Calculated properties

With HSE06, we obtain for CuIr3 (space group Cmmm) a DOS near EF (about ±0.2 eV) of 1.056 states/eV per atom, an avg. Fermi velocity vF of 4.233 10⁵ m/s, a modulus of rigidity (Hill average) of 142.4 GPa, a Hill-averaged Young's modulus of 371.7 GPa, a Poisson's ratio νH in the Hill approximation of 0.305 and a vL (polycrystal) of 5.105 km s⁻¹.

Calculations on NiCu6Zn (space group P4/mmm) with TPSS yield a DOS near EF (about ±0.2 eV) of 0.347 states/eV per atom.

Calculations on Sn2Si3C3 (space group No. 6) with r2SCAN+SOC yield a DOS near EF (about ±0.2 eV) of 0.175 states/eV per atom.

Calculations on LaNiCuGa (space group R3m) (-1.5% uniaxial strain along [1-100]) with r2SCAN yield a DOS near EF (about ±0.2 eV) of 0.668 states/eV per atom, an avg. Fermi velocity vF of 4.104 10⁵ m/s, a strain energy of 1.538 meV atom⁻¹ and a uniaxial normal stress (compression negative) of -1.797 GPa.

With r2SCAN+D3(BJ)-ATM+SOC, we obtain for HfSeTe (space group P3m1) (at 1.5 GPa) a DOS near EF (about ±0.2 eV) of 0.201 states/eV per atom.

With PBEsol, we obtain for VIr2Rh (space group No. 123) (+1% (110) biaxial strain) a DOS near EF (about ±0.2 eV) of 0.553 states/eV per atom, an avg. Fermi velocity vF of 4.779 10⁵ m/s, a strain energy of 6.051 meV atom⁻¹ and a mean in-plane stress σ∥ (positive = tensile) of 7.004 GPa.

With r2SCAN-L, we obtain for alpha-Ta2C (space group P-3m1) a DOS near EF (about ±0.2 eV) of 0.247 states/eV per atom.

Calculations on Co4PtAl5 (space group No. 123) (sheared by +1.12% between the [110] and [001] axes) with PBEsol yield a DOS near EF (about ±0.2 eV) of 0.350 states/eV per atom, a strain energy of 0.587 meV atom⁻¹ and a shearing stress of 1.411 GPa.

With SG4, we obtain for HfNb4 (space group No. 12) a DOS near EF (about ±0.2 eV) of 1.470 states/eV per atom.

With WC, we obtain for Ti4AuAg (space group No. 65) a DOS near EF (about ±0.2 eV) of 0.634 states/eV per atom.

With r2SCAN, we obtain for MgV2Rh3 (space group No. 123) (keeping the MgTi2Rh3 lattice) a DOS near EF (about ±0.2 eV) of 0.867 states/eV per atom, a spin polarization near the Fermi level of 85.29 %, a maximum local spin moment of 1.277 Bohr magnetons, a direction-averaged ωp of 3.010 eV, an ab-plane unscreened plasma frequency of 3.404 eV and an intraband plasma energy for polarisation parallel to the c axis of 2.000 eV.

With HSE06, we obtain for body-centered cubic elemental tantalum (sheared by +4.5% between the [110] and [001] axes) a DOS near EF (about ±0.2 eV) of 1.097 states/eV per atom and an avg. Fermi velocity vF of 6.922 10⁵ m/s.

Calculations on WCo (space group Pmma) with LDA yield a DOS near EF (about ±0.2 eV) of 0.855 states/eV per atom and an avg. Fermi velocity vF of 3.827 10⁵ m/s.

Calculations on Hf2TaN2 (space group No. 160) with LDA yield a DOS near EF (about ±0.2 eV) of 0.449 states/eV per atom.

With GAM, we obtain for Zr2CoSi2 (space group C2/m) (-2% uniaxial strain along [100]) a DOS near EF (about ±0.2 eV) of 0.648 states/eV per atom, a strain energy of 5.454 meV atom⁻¹ and a uniaxial normal stress (compression negative) of -5.613 GPa.

With r2SCAN-L, we obtain for Sc2HfTe4 (space group Cmmm) a DOS near EF (about ±0.2 eV) of 0.633 states/eV per atom.

With HSE06, we obtain for TaGe (space group No. 62) a DOS near EF (about ±0.2 eV) of 0.524 states/eV per atom.

Calculations on 1T-niobium(IV) selenide (space group No. 164) (uniaxial strain ε = -0.75% along [1-100]) with optPBE-vdW yield a DOS near EF (about ±0.2 eV) of 0.634 states/eV per atom, an avg. Fermi velocity vF of 4.308 10⁵ m/s, a strain energy of 0.445 meV atom⁻¹ and a uniaxial normal stress (compression negative) of -0.806 GPa.

Calculations on Au2CuSbSe4 (space group I-42m) with r2SCAN yield a DOS near EF (about ±0.2 eV) of 0.428 states/eV per atom.

With LDA, we obtain for MnIn (space group No. 221) (remark: not the ground state) a DOS near EF (about ±0.2 eV) of 1.107 states/eV per atom, an avg. Fermi velocity vF of 3.074 10⁵ m/s, a spin polarization near the Fermi level of -44.65 % and a maximum local spin moment of 2.811 Bohr magnetons.

With LDA, we obtain for Rh3As2 (space group P-3m1) a DOS near EF (about ±0.2 eV) of 1.046 states/eV per atom.

With HSE06, we obtain for SrMgCu2 (space group No. 160) (keeping the SrMgZn2 lattice) a DOS near EF (about ±0.2 eV) of 0.416 states/eV per atom and an avg. Fermi velocity vF of 7.504 10⁵ m/s.

With mBEEF, we obtain for W2MoGeC4 (space group No. 156) (-1% (11-20) biaxial strain) a DOS near EF (about ±0.2 eV) of 0.503 states/eV per atom.

Calculations on Sr2ScWS3O3 (space group No. 8) with PBEsol (remark: doubtful: a missing or small moment may come from starting with too little spin, or none) yield a DOS near EF (about ±0.2 eV) of 0.254 states/eV per atom.